When B3N2P (space group I-4m2, #119) (P = 20 GPa) is calculated with HSE06, the calculated energy gap is 2.21 eV. We ran optB88-vdW on CaGe2As2 (space group C2/m, #12) and found that its calculated energy gap is 0.00 eV. When Pb5SnTe6 (space group C2/m, #12) ((100) plane strained biaxially by +1.5%) is calculated with N12, the calculated energy gap is 0.44 eV. When ScCd3AlO6 (space group R3m, #160) (at the lattice parameters of ScZn3AlO6) is calculated with HSE06, the calculated energy gap is 2.54 eV.